When the C_{O} defect in zinc monoxide (charge 0, spin 1, about C1 symmetry, nucleus: Zn with 3 O at 1.96 to 2.01 Å and 1 C at 2.01 Å, 2.01 Å from the atom with the most spin) is calculated with PBEsol on HSE06 geometries, the quadrupole coupling eQVzz/h of ⁶⁷Zn is 4.73 MHz and the net spin on the atom (in its Voronoi cell) is 0.102 electrons.